Computed values

Q: What does r2SCAN meta-GGA give for Y2NiAg (space group Amm2)?
A: The nearest neighbours (Ni–Ag) is 2.78 Å, the nearest neighbours (Y–Ag) is 2.93 Å and the nearest neighbours (Y–Ni) is 2.94 Å.

Q: What does r2SCAN meta-GGA give for Ca2ZnSn3 (space group P63/mmc)?
A: The reflectance (450 nm) is 59 %, the reflectance (550 nm) is 59 %, the reflectance (633 nm) is 56 % and the reflectance (650 nm) is 54 %.